DFT (r2SCAN) run on HfO2 [Pca21], Ag migration by the interstitial mechanism, path: the lowest for long-range travel along one line, charge +1 (remark: a rival form or path lies close; not checked against measurements) finished: ΔV_m (> 0 if the migration barrier rises under compression) = 3.0 Å^3, slope of migration energy vs. tensile biaxial strain in the (001) plane = -122 meV/%, strain sensitivity of the diffusion (migration) barrier, ∂E_m/∂ε, uniaxial stress along [100], tension positive = -97 meV/%
DFT (PBEsol) run on Ag, diffusion of Ag-site Cu via Ag vacancies, path: the lowest for long-range travel (remark: a rival form or path lies close; this method missed its lab check) finished: ΔV_m (> 0 if the migration barrier rises under compression) = 3.0 Å^3, dE_m/dε for in-plane biaxial strain, (111) plane (ε > 0 in tension, min. over orientations) = -35 meV/%, strain derivative of the migration barrier for biaxial strain in the (111) plane (tensile positive), maximum over orientations = -16 meV/%, smallest signed change in migration barrier per unit tensile strain over all orientations, uniaxial stress along [100] = -44 meV/%, maximum strain derivative of the migration barrier over orientations, uniaxial stress along [100] (tensile strain positive) = 17 meV/%
DFT (PBEsol) run on GaN, diffusion of N-site O via N vacancies, path: the lowest for long-range travel within one plane, charge +2 (remark: the pair may not be bound; a rival form or path lies close; not checked against measurements) finished: ΔV_m (> 0 if the migration barrier rises under compression) = 5.3 Å^3, slope of migration energy vs. tensile biaxial strain in the (001) plane = -102 meV/%, smallest signed change in migration barrier per unit tensile strain over all orientations, uniaxial stress along [100] = -49 meV/%, maximum strain derivative of the migration barrier over orientations, uniaxial stress along [100] (tensile strain positive) = -27 meV/%
hybrid DFT (HSE06) run on alpha-quartz GeO2 [P3121], N migration by the interstitial mechanism, path: the lowest for long-range travel, charge -1 (remark: a rival form or path lies close; not checked against measurements) finished: ΔV_m (> 0 if the migration barrier rises under compression) = -10.6 Å^3, slope of migration energy vs. tensile biaxial strain in the (001) plane = 66 meV/%, smallest signed change in migration barrier per unit tensile strain over all orientations, uniaxial stress along [100] = 1 meV/%, maximum strain derivative of the migration barrier over orientations, uniaxial stress along [100] (tensile strain positive) = 51 meV/%
hybrid DFT (HSE06) run on Si, diffusion of Si-site B via Si vacancies, path: the lowest for long-range travel, charge 0 (remark: a rival form or path lies close; the same calculation in r2SCAN missed its lab check) finished: ΔV_m (> 0 if the migration barrier rises under compression) = -9.0 Å^3, dE_m/dε for in-plane biaxial strain, (001) plane (ε > 0 in tension, min. over orientations) = 53 meV/%, strain derivative of the migration barrier for biaxial strain in the (001) plane (tensile positive), maximum over orientations = 78 meV/%, smallest signed change in migration barrier per unit tensile strain over all orientations, uniaxial stress along [110] = -78 meV/%, maximum strain derivative of the migration barrier over orientations, uniaxial stress along [110] (tensile strain positive) = 148 meV/%
DFT (r2SCAN) run on hexagonal La2O3 [P-3m1], In migration by the interstitial mechanism, path: the lowest for long-range travel within one plane, charge +1 (remark: a rival form or path lies close; not checked against measurements) finished: ΔV_m (> 0 if the migration barrier rises under compression) = 19.9 Å^3, slope of migration energy vs. tensile biaxial strain in the (001) plane = 189 meV/%, smallest signed change in migration barrier per unit tensile strain over all orientations, uniaxial stress along [100] = -4 meV/%, maximum strain derivative of the migration barrier over orientations, uniaxial stress along [100] (tensile strain positive) = 117 meV/%
DFT (r2SCAN) run on Mo, H_{i} diffusion, path: the lowest for long-range travel (remark: the same calculation in PBEsol missed its lab check) finished: ΔV_m (> 0 if the migration barrier rises under compression) = 0.1 Å^3, dE_m/dε for in-plane biaxial strain, (110) plane (ε > 0 in tension, min. over orientations) = -50 meV/%, strain derivative of the migration barrier for biaxial strain in the (110) plane (tensile positive), maximum over orientations = 11 meV/%, smallest signed change in migration barrier per unit tensile strain over all orientations, uniaxial stress along [100] = -34 meV/%, maximum strain derivative of the migration barrier over orientations, uniaxial stress along [100] (tensile strain positive) = 16 meV/%
DFT (r2SCAN) run on Au, H_{i} diffusion, path: the lowest for long-range travel (remark: the same calculation in PBEsol missed its lab check) finished: ΔV_m (> 0 if the migration barrier rises under compression) = -0.4 Å^3, slope of migration energy vs. tensile biaxial strain in the (111) plane = 2 meV/%, smallest signed change in migration barrier per unit tensile strain over all orientations, uniaxial stress along [100] = -2 meV/%, maximum strain derivative of the migration barrier over orientations, uniaxial stress along [100] (tensile strain positive) = 5 meV/%